| Compound | Symmetry | System | Method | Remark | Result | lab value |
|---|---|---|---|---|---|---|
| gas-phase reaction SnBr2 → SnBr + Br | - | - | CCSD(T)//PBE0-D3(BJ) | spin-orbit coupling is treated only roughly | enthalpy of bond dissociation at 298 K 318.3 kJ mol⁻¹ | - |
| Si | - | defect pair of a carbon interstitial and gallium at a substitutional site (C_i–Ga_Si), net spin 0 μB at charge +1 and 1 μB at charge 0, in a metastable form at charge 0 | r2SCAN meta-GGA | it has rearranged away from the named sites; other motions may carry the capture; one vibration describes it poorly; the carrier changes its orbital on the way; from an extrapolated curve; such barriers missed their lab check, and real ones can be far lower | nonradiative hole capture barrier in the Marcus approximation, charge state 0 before capture 0.02 eV | - |
| cubic Ir(243) surface | Fm-3m, No. 225 | unreconstructed, vicinal to (111) | r²SCAN+rVV10 on rescaled PBEsol geometries | not checked against measurements | E_vac − EF 5.3 eV | Ir (fcc, Fm-3m): work function = 5.3 eV (polycrystal) |
| Mo(110) (clean surface) | - | reaction Mo(NMe2)4 → C8H23MoN4* + H* (by C-H scission; Mo(NMe2)4 = tetrakis(dimethylamido)molybdenum) at a full inhibitor layer of acetylacetone (enol) (bound by Hacac → C5H7O2* + ½ H2; 3.3 per nm²), 1.54 nm² cell, gas at 10 Pa | transition-state theory on optB88-vdW//r²SCAN+rVV10 | not checked against measurements; a product has no bond to the surface, and might desorb; an unconfirmed saddle; assumes that the H is carried off; with estimated vibrations | log10 of net reaction events per site per second at 150 °C, disregarding competing reactions -20.7; log10 of net reaction events per site per second at 250 °C, disregarding competing reactions -17.8; log10 of net reaction events per site per second at 350 °C, disregarding competing reactions -15.8 | - |
| Sr3Hg2 | P4/mbm | r2SCAN structure | LAK + Boltzmann transport with a constant mean free path | not checked against measurements; a lower, magnetic state may exist | orbital MR (B ⊥ I, Bλ = 100 T nm, three-axis average) 3.8 %; orbital MR (B ⊥ I, Bλ = 1000 T nm, three-axis average) 51 %; longitudinal Lorentz-force magnetoresistance Δρ/ρ0 (three-axis mean, B × mean free path = 100 T nm) 1.6 %; longitudinal Lorentz-force magnetoresistance Δρ/ρ0 (three-axis mean, B × mean free path = 1000 T nm) 18 % | - |
| gas-phase reaction Si(NMe2)3(OtBu) → Si(NMe2)3(OH) + Me2C=CH2 | - | - | ωB97M(2)//PBE0-D3(BJ) | not checked against measurements | ΔrH(298 K) 63.6 kJ mol⁻¹ | - |
| a-TiO2 | - | one Ar atom, at one cell's bottleneck, centred 1.37 Å from the nearest atom of the undisturbed glass, closest contact Ar to O 2.49 Å | r²SCAN on r²SCAN+rVV10 geometries | not checked against measurements; a learned potential made the glass; bonds of the glass change; what the saddle joins is unconfirmed; the barrier is only a lower bound for its path; a lower path may be missing; the top is approximate, as no saddle converged | percolation barrier for permeation through the glass, measured from the free gas 4.34 eV; diffusion barrier (highest point on the lowest-barrier path through the glass, relative to the lowest-energy site) 2.82 eV | - |
| decomposition of adsorbed Si2Cl6 to adsorbed SiCl2SiCl3 and adsorbed Cl on the silicon-terminated (10-11) face of hexagonal MoSi2 | - | - | r²SCAN+rVV10//rev-vdW-DF2 | the same calculation in rev-vdW-DF2 missed its lab check | activation energy from the adsorbed reactant 0.74 eV; TS energy vs. gas-phase reactant 0.18 eV | - |
| amorphous Si3N4 surface with 4.3 NH2 nm⁻² and 4.3 NH nm⁻² | - | benzaldehyde adsorbed, 1.16 nm² cell | rev-vdW-DF2//r²SCAN+rVV10 | not checked against measurements; one patch of a glass that a learned potential made; the slab has a lower form | non-dissociative adsorption energy (negative if bound) -0.73 eV | - |
| reaction AlH(CH3)2(a) → Al(CH3)2(a) + H(a) on Al-terminated γ-TiAl(110) | - | - | harmonic transition-state theory on rev-vdW-DF2 | this method missed its lab check on barriers; further bonds break past the saddle | lg(k_fwd/s⁻¹) at 200 °C 13.0; lg(k_fwd/s⁻¹) at 300 °C 13.0; lg(k_fwd/s⁻¹) at 400 °C 13.0; common logarithm of the rate constant of the back reaction in s⁻¹ per site, at 300 °C and unit coverages 10.3; log10 of the fraction of gas-phase collisions with the surface that lead to reaction at 300 °C 0.0 | - |
| the gas-phase dissociative electron attachment e⁻ + HfMe3 → HfMe2 + CH3⁻ | - | - | PBE0-D3(BJ)//ωB97X-D3(BJ) | not checked against measurements; the spin-orbit correction may lower a closed shell slightly too much | thermochemical threshold at 0 K 3.21 eV | - |
| Me3Al on the unpassivated Cu(111) surface | - | coverage 1.14 per nm², intact | r²SCAN+rVV10 | some Bader basins are ill defined | total Bader charge summed over the adsorbate atoms, net of nuclear charge 0.19 e | - |
| tetragonal TiAl3 | I4/mmm, No. 139 | migration of the aluminum vacancy, self-diffusion | PBEsol on r²SCAN geometries | not checked against measurements; an upper bound; activation energies built on it missed their lab check | Em in the (001) plane 0.73 eV; upper bound on the migration barrier for three-dimensional diffusion 1.17 eV | - |
| wurtzite ZnO with In on 4.17% of the cation sites and compensating vacancies on 2.08% of the cation sites | - | stress-free, one quasi-random Zn45In2O48 cell, lowest unconstrained path found for polarization reversal in 48 formula units | DFT (PBEsol) | not checked against measurements | ferroelectric switching energy barrier 46.5 meV per formula unit | - |
| the 180° domain wall on (21-30) in wurtzite Al0.167Ga0.833N | - | an IDB* with a kink every 2½ cells, whose step moves those kinks, one random arrangement of 216 sites | HSE06 on r²SCAN+rVV10 geometries | not checked against measurements | wall energy 368 mJ/m² | - |
| complexation equilibrium [BiF4(H2O)]⁻(aq) + F⁻(aq) ⇌ [BiF5]²⁻(aq) + H2O | - | - | ωB97M-V/SMD//B3LYP-D4 with no outer waters | this method missed its lab check; the method's mean absolute error on like measurements is 8.1 log units | log K for binding at 25 °C 8.6; standard free energy of reaction (ΔG°_r, 25 °C) -49.0 kJ mol⁻¹ | - |
| amorphous 2:2:1 indium-gallium-zinc oxide | - | In atom (bonded to 4 O at 2.02 to 2.12 Å), defect-free, quenched sample 4 | HSE06 on r²SCAN geometries | such values missed their lab check, which had only other elements; a learned potential made the glass | ¹¹⁵In NQCC (C_Q) 258 MHz | - |
| reactant complex of the gas-phase reaction Hf(CH3O)3Cp + Si(OH)2(OSiH3)2 → Hf(OSi(OH)(OSiH3)2)(CH3O)3 + CpH | - | singlet; second reactant: a molecular model of a geminal silanol; surface modeled: silica | ωB97X-D3(BJ) | - | H–C separation for the bond created by the reaction 3.38 angstrom; H-C Mayer bond order (bond formed by the reaction) 0.00 | - |
| MgO | Fm-3m | in tension along [111], other stresses relaxed | HSE06 on r²SCAN geometries | the same calculation in r2SCAN missed its lab check; in r2SCAN an instability sets in before the peak | tensile σ_ideal (estimated at r2SCAN ε_peak) 80.3 GPa | - |
| elementary step cyclo[CCCH2CH2CHCHCH2CH]* → cyclo[CCCH2CH2CCHCH2CH]* + H* on the Ru(0001) surface | - | - | harmonic transition-state theory on rev-vdW-DF2 | this method missed its lab check on barriers | lg(k_fwd/s⁻¹) at 200 °C 11.0; lg(k_fwd/s⁻¹) at 300 °C 11.4; lg(k_fwd/s⁻¹) at 400 °C 11.7; common logarithm of the rate constant of the back reaction in s⁻¹ per site, at 300 °C and unit coverages 8.8 | - |
| SiBr3I* → SiBr2I* + Br* on the Si-terminated TaSi2(10-12) surface | - | - | r²SCAN+rVV10//rev-vdW-DF2 | the same calculation in rev-vdW-DF2 missed its lab check | activation energy from the adsorbed reactant 0.48 eV; TS energy vs. gas-phase reactant -0.07 eV | - |
| wurtzite Al0.75Sc0.25N in which Mg replaces 12.5% of the cations and 4.17% of the N sites are left vacant for charge compensation | - | stress-free, one quasi-random Al30Sc12Mg6N46 cell, single domain | DFT-LDA | not checked against measurements | stiffness coefficient C11 266 GPa; stiffness coefficient C12 140 GPa; stiffness coefficient C13 119 GPa; stiffness coefficient C33 165 GPa; stiffness coefficient C44 87 GPa | - |
| cubic OsAl | Pm-3m, No. 221 | boron diffusing interstitially, at the highest saddle for diffusion in three dimensions, B next to 4 Os and 1 Al | r2SCAN meta-GGA | rough, from a coarse k-mesh | relaxation volume ΔV_rel 11.2 Å3 | - |
| gas-phase dissociative electron attachment e⁻ + CH2CHO → CH2=C=O⁻ + H | - | parent molecule: vinoxy radical | PBE0-D3(BJ)//ωB97X-D3(BJ) | not checked against measurements | thermochemical threshold at 0 K 1.78 eV | - |
| reaction Ni(iPr-dad)2(g) + 2 SiH2I2(g) → NiSi2(s) + 2 CH3C(CH2)NH2(g) + 2 CH2CNH(g) + 3 C2H4(g) + 4 HI(g) | - | iPr-dad: 1,4-diisopropyl-1,4-diazabutadiene | r²SCAN+rVV10//rev-vdW-DF2 | this method missed its lab check, putting depositions too far uphill | reaction energy without zero-point or thermal corrections 8.18 eV; reaction free energy ΔG(T = 200 °C, pi = 1 bar for each gas) 1.19 eV; reaction free energy ΔG(T = 300 °C, pi = 1 bar for each gas) -0.12 eV; reaction free energy ΔG(T = 400 °C, pi = 1 bar for each gas) -1.41 eV | - |
| the gas-phase dissociative ionization e⁻ + HfCl2(NH2) → HfCl(NH2)⁺ + Cl + 2 e⁻ | - | - | PBE0-D3(BJ)//ωB97X-D3(BJ) | not checked against measurements | thermochemical threshold at 0 K 12.05 eV | - |
| gas-phase ion-pair formation e⁻ + Cu(OiPr) → Cu⁻ + OiPr⁺ (rearranged) + e⁻ | - | - | PBE0-D3(BJ)//ωB97X-D3(BJ) | not checked against measurements | thermochemical threshold at 0 K 6.97 eV | - |
| Al3Zr | I4/mmm | Al-Zr divacancy, D023 structure | r2SCAN meta-GGA | not checked against measurements | Eb for Al vacancy and Zr vacancy (positive means attraction) 0.12 eV | - |
| hexagonal SiC | P63mc, No. 186 | 4H polytype, in tension along [2-1-10], other stresses relaxed | r2SCAN meta-GGA | this method missed its lab check | ideal tensile strength (ITS, first local maximum in true stress) 60.0 GPa; ratio of theoretical strength to Young's modulus (σth/E) 0.119 | - |
| the aqueous oxidation of the Si-H bond of SiH2(SiH3)-H (a cluster model of silicon) by HO2⁻ | - | 3 further explicit waters, etchant at 1 mol/L, multistep oxidation | LC-ωPBE-D3(BJ)/SMD//B3LYP-D4 | this method missed its lab check; the change with temperature is unreliable | base-10 logarithm of the per-bond Eyring rate in s⁻¹ at 80 °C and an etchant concentration of 1 mol L⁻¹ -4.1 | - |
| P42/nmc HfO2 containing 3.12 cation% Al, 3.12 cation% Gd and compensating vacancies on 1.56% of O sites | - | stress-free, one quasi-random Hf30AlGdO63 cell | HSE06 hybrid DFT | not checked against measurements; the tetragonal cell is distorted, and is tetragonal only on average | mean electronic dielectric constant 4.32 | - |
| HfI4 adsorbed on bare W(110) | - | coverage 0.88 per nm², intact | rev-vdW-DF2 | partly dissociated, with a bond stretched by over 18% | shortest Hf-W bond length between adsorbate and surface 2.76 angstrom | - |